Q: What does DD-r²SCANH give for a neutral La vacancy in rhombohedral CaLaPTe in #160 (28-atom simulation cell) (remark: doubtful: the k-mesh, or the interpolation on it, may be too coarse)?
A: The total spin moment ms of the cell is 3 μ_B.

Q: What does HISS give for a (100)-oriented tetragonal CaRhSi surface in #129 (slab thickness = 6.1 Å)?
A: The calculated band gap Eg is 0.00 eV.

Q: What does DFT-HSE06 give for a (110)-oriented monoclinic Co₂La₆N surface in #12 (slab thickness = 7.5 Å)?
A: The vacuum work function is 2.47 eV.

Q: What does DFT-PBEsol give for tetragonal F₅K₂Mn in #123 (remark: not the ground state)?
A: The max. Γ phonon freq. (computed cell) is 547.3 cm^-1 and the maximum spin magnetic moment on a single atom is 3.646 μ_B.

Q: What does DFT-PBEsol give for cubic Al₂CTi₆ in #225?
A: The stiffness matrix element C44 is 73.52 GPa, the maximum spin magnetic moment on a single atom is 0.177 μ_B and the isotropic Poisson ratio (VRH) is 0.371.

Task: estimate the DFT-r2SCAN result for Fe6AlGe in P-6m2.
Answer: cell length a 5.174 Å and lattice parameter c 4.227 Å

Task: estimate the r²SCAN+SOC result for Rh substituting for Nb in NbIr in P4/mmm (25% Rh).
Answer: DOS within ~0.4 eV of EF 0.553 states/eV per atom

Task: estimate the HSE12s result for a 2D slab of monoclinic Mo₃S₃SeTe₂ in #8 (1L).
Answer: calculated min. direct gap 1.868 eV and direction-averaged hole mass mh (harmonic mean) 0.697 mₑ

Q: What does MEAM (force field) give for Pt4Cu5 in I4/mmm?
A: The stiffness matrix element C44 is 64.79 GPa, the isotropic Poisson ratio (VRH) is 0.372, the isotropic aggregate VP is 4.035 km s⁻¹, the aggregate shear-wave velocity VS is 1.821 km s⁻¹ and the ΘD (elastic) is 257.6 K.

Q: What does DFT-r2SCAN give for Ba5S4Te in I4/m?
A: The E_f is -2.33 eV atom⁻¹.

Q: What does DFT-PBEsol give for trigonal As₂In₃Sb in #164?
A: The DOS within ~0.4 eV of EF is 0.490 states/eV per atom.

Task: estimate the DFT-r2SCAN result for Fe substituting for Pt in cubic BiHf₆Pt in #200 (substitution level 1/4).
Answer: cell length a 5.508 Å, average distance from the impurity site to the 12 nearest atoms 3.051 Å and volume change per atom 0.364 %